Simulation summary

We ran transition-state theory on r²SCAN+rVV10 on the reaction O-[C3H7Cl2Si]* + Hf(NMe2)4 → O-Hf(NMe2)3* + [C3H7Cl2Si]NMe2* (Hf(NMe2)4 = tetrakis(dimethylamido)hafnium) at a full inhibitor layer of trichloro(propyl)silane (bound by Si(nPr)Cl3 + H* → SiC3H7Cl2* + HCl; 2.5 per nm²), less one molecule per cell, on amorphous HfO2 with 6.7 OH/nm² (1.19 nm² periodic slab, gas held at 10 Pa) (remark: not checked against measurements; a higher saddle may lie on the way; an unconfirmed saddle; one patch of a glass that a learned potential made; with estimated vibrations) and found that its log10 of the frequency factor for reaction of the adsorbed molecule in s⁻¹ at 250 °C is 10.6 and its base-10 logarithm of the unimolecular rate constant from the adsorbed state in s⁻¹ at 250 °C is 4.1.
When the reaction Hthd → thd* + H* (by O-H scission, opening one of the surface's Si-O bonds; Hthd = 2,2,6,6-tetramethyl-3,5-heptanedione (enol)) on methylated a-SiO2 representing SiOCH, with surface densities of 2.8 nm⁻² for Si-CH3 and 1.4 nm⁻² for OH (1.45 nm² periodic slab, gas held at 10 Pa) is calculated with transition-state theory on r²SCAN+rVV10 (remark: this method missed its lab check on sticking probabilities; one patch of a glass that a learned potential made; the slab may have a lower form; with estimated vibrations), the log10 of the frequency factor for reaction of the adsorbed molecule in s⁻¹ at 250 °C is 11.8 and the base-10 logarithm of the unimolecular rate constant from the adsorbed state in s⁻¹ at 250 °C is -4.4.
We ran transition-state theory on r²SCAN+rVV10 on the reaction Mo(CO)6 → Mo(CO)5* + CO* at a full inhibitor layer of acetic acid (bound by AcOH → C2H3O2* + ½ H2; 7.4 per nm²) on bare tungsten(110) (1.48 nm² periodic slab, gas held at 10 Pa) (remark: not checked against measurements; a structure isn't fully relaxed; from a constrained structure, not a true saddle; the inhibitors move aside, over an unknown barrier; with estimated vibrations) and found that its log10 of the frequency factor for reaction of the adsorbed molecule in s⁻¹ at 250 °C is 10.0 and its base-10 logarithm of the unimolecular rate constant from the adsorbed state in s⁻¹ at 250 °C is -46.0.
When the reaction Hf(NMe2)4 → Hf(NMe2)3* + NMe2* (Hf(NMe2)4 = tetrakis(dimethylamido)hafnium) at a full inhibitor layer of diethyl sulfide (bound by Et2S → C2H5S* + C2H5*; 2.5 per nm²) on bare ruthenium(0001) (1.57 nm² periodic slab, gas held at 10 Pa) is calculated with transition-state theory on r²SCAN+rVV10 (remark: not checked against measurements; an unconfirmed saddle; the inhibitors move aside, over an unknown barrier; with estimated vibrations), the log10 of the frequency factor for reaction of the adsorbed molecule in s⁻¹ at 250 °C is 8.6 and the base-10 logarithm of the unimolecular rate constant from the adsorbed state in s⁻¹ at 250 °C is -4.4.
When the reaction Ru(tmm)(CO)3 → Ru(tmm)(CO)2* + CO (Ru(tmm)(CO)3 = tricarbonyl(trimethylenemethane)ruthenium) at a full inhibitor layer of pivalic acid (bound by tBuCOOH + NH2* → C5H9O2* + NH3; 3.4 per nm²), less one molecule per cell, on amorphous Si3N4 with 4.3 NH2 and 4.3 NH per 100 Å² of surface (1.16 nm² periodic slab, gas held at 10 Pa) is calculated with transition-state theory on r²SCAN+rVV10 (remark: not checked against measurements; an unconfirmed saddle; its edge-sharing tetrahedra may be unusually reactive; one patch of a glass that a learned potential made; the slab has a lower form; with estimated vibrations), the log10 of the frequency factor for reaction of the adsorbed molecule in s⁻¹ at 250 °C is 13.5 and the base-10 logarithm of the unimolecular rate constant from the adsorbed state in s⁻¹ at 250 °C is -13.1.
When the reaction HfCp(OMe)3 → Hf(C5H5)(OMe)2* + OMe* (HfCp(OMe)3 = (cyclopentadienyl)trimethoxohafnium) on amorphous Al2O3 with 7.2 OH per nm² (1.11 nm² cell, gas at 10 Pa) is calculated with transition-state theory on r²SCAN+rVV10 (remark: this method missed its lab check on sticking probabilities; a lower path may exist; crowded by its periodic images; one patch of a glass that a learned potential made; the slab has a lower form; with estimated vibrations), the log10 of the frequency factor for reaction of the adsorbed molecule in s⁻¹ at 250 °C is 13.1 and the base-10 logarithm of the unimolecular rate constant from the adsorbed state in s⁻¹ at 250 °C is 7.6.
We ran transition-state theory on r²SCAN+rVV10 on the reaction MoF6 → MoF6* (between the inhibitors) at a full inhibitor layer of aniline (bound by aniline → C6H6N* + ½ H2; 4.5 per nm²) on clean TiN(100) surface (1.78 nm² periodic slab, gas held at 10 Pa) (remark: not checked against measurements; from a constrained structure, not a true saddle; the adsorbed precursor is ionized, so this holds only at about one per cell; the top may be a constrained point on the way into the layer; with estimated vibrations) and found that its log10 of the frequency factor for reaction of the adsorbed molecule in s⁻¹ at 400 °C is 12.2 and its base-10 logarithm of the unimolecular rate constant from the adsorbed state in s⁻¹ at 400 °C is 1.0.